First-principles data

Calculations on the reaction Sc* + CH3OH(g) → Sc(OCH3)* + H* (on O) at a top Sc atom (originally bonded to 5 O) on clean bixbyite Sc2O3(111) (surface area of 1.67 nm² per cell) with RPBE//r2SCAN+rVV10 (remark: not checked against measurements) yield a reaction energy of the ligand uptake step of -1.15 eV.
With RPBE//r2SCAN+rVV10, we obtain for the reaction Al* + F* + CH3COOH(g) → Al(CH3COO)* + HF(g) at a top Al atom (originally bonded to 6 F) on α-AlF3(01-12) at its sixfold-coordinated site (surface area of 1.92 nm² per cell) (remark: not checked against measurements) a reaction energy of the ligand uptake step of -0.57 eV.